Calculated properties

* bare Ru(0001) versus methylated amorphous SiO2 (a model of SiOCH), with 2.8 Si-CH3 and 1.4 OH per nm², initial uptake of bis(ethylcyclopentadienyl)ruthenium after the inhibitor diethyl sulfide (100 Pa; a layer with a one-molecule gap in each cell wherever it stays), precursor partial pressure 10 Pa: transition-state theory on r2SCAN+rVV10 (no better than guessing on published processes) (remark: this method missed its lab check on sticking probabilities; first steps on ideal surfaces, not a film's selectivity; one patch of a glass that a learned potential made; the limits are for a further step that takes 1 s or no time; the slab may have a lower form; this approach missed its lab check on selectivity; uptake on Ru(0001) is rough; uptake on SiOCH may be too high) lower estimate of log10 of the relative uptake rate, Ru(0001) vs. SiOCH, at T = 150 °C 18.8, upper limit of log10 of the uptake rate on Ru(0001) over that on SiOCH at 150 °C 22.8